First-principles data

| Compound | Case | Functional | Remark | Absolute IR intensity A per cell (E ∥ surface, both directions summed) [km/mol] |
|---|---|---|---|---|
| H-passivated Si(100)-2×1 surface made up of H–Si–Si–H dimers | band of the Si-H stretch of SiH bonded to three Si (8 modes per cell), supercell cross-section 1.2 nm² | DFT-PBEsol | not checked against measurements; rough, from few k-points | 150 |